Simulation summary

| crystal | system | theory | remark | result |
|---|---|---|---|---|
| aqueous cleavage of the Si-N bond of SiCl(OH)2-NHSiH3 (a cluster model of nitride with leftover Cl) by HF with H3O⁺ | 3 extra explicit H2O, [preassociated etchant] = 1 M, associative mechanism | ωB97M-V/SMD//B3LYP-D4 | this method missed its lab check | E_elec(RC) rel. to isolated reactants -38.8 kJ/mol; electronic energy of the first transition state (Si-F bond formation) relative to the separated reactants -22.3 kJ/mol; electronic energy of the intermediate adduct with respect to the isolated reactants -109.5 kJ/mol; electronic energy of TS2 (Si-N bond cleavage) relative to the separated reactants -68.4 kJ/mol; electronic energy of the exit-channel complex relative to the separated-reactant asymptote -129.1 kJ/mol |
| two-HF pathway for Si–N cleavage of the silicon nitride model cluster Si(NHSiH3)3-NH2 in water | 3 extra explicit H2O, [preassociated etchant] = 1 M, associative mechanism | ωB97M-V/SMD//B3LYP-D4 | this method missed its lab check | E_elec(RC) rel. to isolated reactants -76.0 kJ/mol; electronic energy of the first transition state (Si-F bond formation) relative to the separated reactants -66.3 kJ/mol; electronic energy of the intermediate adduct with respect to the isolated reactants -121.6 kJ/mol; electronic energy of TS2 (Si-N bond cleavage) relative to the separated reactants -86.1 kJ/mol; electronic energy of the exit-channel complex relative to the separated-reactant asymptote -176.5 kJ/mol |
| aqueous-phase scission of the zirconium–oxygen bond in ZrF3-OZr(OH)3 (a molecular model for ZrO2) by H3PO4 | 3 added explicit waters, c(etchant) = 1 mol/L, via initial addition of the new group to the metal | ωB97M-V/SMD//B3LYP-D4 | this method missed its lab check; includes the metal's uptake of water; the metal may hold too few waters; forms with a further bridge, which can be much lower, were left out | E_elec(RC) rel. to isolated reactants -174.8 kJ/mol; electronic energy of the first transition state (Zr-O bond formation) relative to the separated reactants -163.7 kJ/mol; electronic energy of the first intermediate (bond intact, new non-water ligand on the metal) relative to the separated reactants -224.6 kJ/mol; ΔE(TS2, 2 H transfers) relative to separated reactants -169.9 kJ/mol; electronic energy, with respect to the isolated reactants, of the second intermediate with the bond unbroken and a new group other than H2O bound to the metal centre -224.5 kJ/mol; Eel(TS3, Zr–O forming) − Eel(separated reactants) -187.3 kJ/mol |
| aqueous oxidation of the Si-H bond of Si(OSiH3)(SiH3)2-H (a cluster model of silicon's native oxide) by H2O2 | 3 additional explicit water molecules, 1 M etchant, stepwise oxidation | ωB97M-V/SMD//B3LYP-D4 | this method missed its lab check | E_elec(RC) rel. to isolated reactants -25.9 kJ/mol; electronic energy of TS1 (Si–O bond formation and 2 H transfers) relative to the separated reactants 19.0 kJ/mol; electronic energy of the intermediate adduct with respect to the isolated reactants 16.7 kJ/mol; electronic energy of the second transition state relative to the separated reactants (H-O forms, Si-H breaks, O-O breaks and H transfer) 76.1 kJ/mol; electronic energy of the exit-channel complex relative to the separated-reactant asymptote -476.0 kJ/mol |
| oxidation of the Si-Si bond in the silicon cluster model Si(SiH3)F2-SiH3 by aqueous H2O2/HCl | stepwise oxidation by 1 molar preassociated etchant with 3 added explicit waters | ωB97M-V/SMD//B3LYP-D4 | this method missed its lab check | E_elec(RC) rel. to isolated reactants -38.6 kJ/mol; electronic energy of the first saddle point (Si–O bond making with H transfer) relative to the separated-reactant asymptote -3.2 kJ/mol; electronic energy of the intermediate adduct with respect to the isolated reactants -4.0 kJ/mol; electronic energy of the second transition state relative to the separated reactants (Si-O forms, Si-Si breaks, O-O breaks and H transfer) 26.5 kJ/mol; electronic energy of the exit-channel complex relative to the separated-reactant asymptote -599.5 kJ/mol |
| the aqueous cleavage of the Ge-Si bond of Ge(OH)2F-SiH3 (a cluster model of SiGe) by HF | 3 further explicit waters, etchant at 1 mol/L, associative path | ωB97M-V/SMD//B3LYP-D4 | this method missed its lab check | E_elec(RC) rel. to isolated reactants -31.2 kJ/mol; electronic energy of TS1 (Ge–F bond formation and 2 H transfers) relative to the separated reactants -27.6 kJ/mol; electronic energy of the intermediate adduct with respect to the isolated reactants -46.4 kJ/mol; electronic energy ΔEel of the second TS (H transfer with rupture of the Ge–Si bond) referenced to the infinitely separated reactants 138.4 kJ/mol; electronic energy of the exit-channel complex relative to the separated-reactant asymptote -49.2 kJ/mol |
| aqueous cleavage of the Hf-O bond of HfF3-OSi(OH)3 (a cluster model of a silicate of Hf) by acid hydrolysis with H3O⁺ | hydrolysis reaction, 3 additional explicit waters, etchant concentration 1 mol/L | ωB97M-V/SMD//B3LYP-D4 | this method missed its lab check; includes the metal's uptake of water; the metal may hold too few waters; forms with a further bridge, which can be much lower, were left out | E_elec(RC) rel. to isolated reactants -134.9 kJ/mol; ΔE‡ for Hf–O cleavage relative to separated reactants -111.8 kJ/mol; electronic energy of the exit-channel complex relative to the separated-reactant asymptote -133.1 kJ/mol |
| aqueous cleavage of the Si-As bond of Si(OH)3-AsH2 (a cluster model of arsenic-doped silicon) by F⁻ | associative attack at 1 molar etchant, with 3 more water molecules included explicitly | ωB97M-V/SMD//B3LYP-D4 | this method missed its lab check | E_elec(RC) rel. to isolated reactants -59.7 kJ/mol; electronic energy of the first transition state (Si-F bond formation) relative to the separated reactants -39.9 kJ/mol; Eel(INT1, adduct) − Eel(separated reactants) -52.8 kJ/mol; electronic energy of TS2 (Si-As bond cleavage) relative to the separated reactants -50.7 kJ/mol; ΔEel(separated reactants → IM2, bond broken and new group on the central atom) -71.5 kJ/mol; ΔEel of the H-transfer transition state TS3 vs. separated reactants -50.9 kJ/mol |
| Si-Br hydrolysis of Si(SiH3)3-Br by H2O (halogen-etched Si cluster model, aqueous) | associative reaction in pure water with 3 more waters included explicitly | ωB97M-V/SMD//B3LYP-D4 | this method missed its lab check | E_elec(RC) rel. to isolated reactants -28.5 kJ/mol; electronic energy of the intermediate adduct with respect to the isolated reactants -44.8 kJ/mol; electronic energy ΔEel of the second TS (H transfer with rupture of the Si–Br bond) referenced to the infinitely separated reactants -34.1 kJ/mol; electronic energy of the exit-channel complex relative to the separated-reactant asymptote -47.9 kJ/mol |
| aqueous Si(OH)3-CH2SiH3 + HF2⁻ reaction (Si-C bond broken, SiC or SiCO cluster model) | 1 further explicit water, etchant at 1 mol/L, associative path | ωB97M-V/SMD//B3LYP-D4 | this method missed its lab check; with so few waters the separated reactants lie too high, so the etchant seems too reactive | E_elec(RC) rel. to isolated reactants -54.8 kJ/mol; electronic energy of the first transition state (Si-F bond formation) relative to the separated reactants -9.5 kJ/mol; electronic energy of the intermediate adduct with respect to the isolated reactants -17.4 kJ/mol; electronic energy ΔEel of the second TS (H transfer with rupture of the Si–C bond) referenced to the infinitely separated reactants 80.1 kJ/mol; electronic energy of the exit-channel complex relative to the separated-reactant asymptote -131.4 kJ/mol |
| the aqueous cleavage of the Si-C bond of Si(OH)3-CH2CH2SiH3 (a cluster model of SiC or SiCO) by F⁻ | 3 further explicit waters, etchant at 1 mol/L, associative path | ωB97M-V/SMD//B3LYP-D4 | this method missed its lab check | E_elec(RC) rel. to isolated reactants -59.5 kJ/mol; electronic energy of the first transition state (Si-F bond formation) relative to the separated reactants -20.5 kJ/mol; electronic energy of the intermediate adduct with respect to the isolated reactants -36.4 kJ/mol; electronic energy ΔEel of the second TS (H transfer with rupture of the Si–C bond) referenced to the infinitely separated reactants 99.1 kJ/mol; electronic energy of the exit-channel complex relative to the separated-reactant asymptote -134.5 kJ/mol |
| cleavage by aqueous HF of the Ge–N bond in a Ge(OH)3-NHGe(OH)3 cluster modeling the oxidized surface of germanium nitride | associative attack at 1 molar etchant, with 3 more water molecules included explicitly | ωB97M-V/SMD//B3LYP-D4 | this method missed its lab check | E_elec(RC) rel. to isolated reactants -52.2 kJ/mol; electronic energy of the first saddle point (Ge–F bond making with H transfer) relative to the separated-reactant asymptote -44.3 kJ/mol; Eel(INT1, adduct) − Eel(separated reactants) -59.3 kJ/mol; electronic energy of TS2 (H transfer) relative to the separated reactants -41.8 kJ/mol; Eel(INT2, adduct) − Eel(separated reactants) -96.4 kJ/mol; E_elec(TS3, Ge–N cleavage) − ΣE_elec(isolated reactants) -71.4 kJ/mol |